Computed values

Task: estimate the r2SCAN meta-GGA result for a dilute Be solute in rock-salt TiN (Fm-3m).
Answer: solution energy of Be on the Ti site -0.10 eV, ΔH_sol(Be on Ti site) at saturation 1.25 eV, change in supercell volume on replacing one titanium atom with beryllium -4.4 Å3 and Be–vacancy binding energy for Be on the Ti site 0.28 eV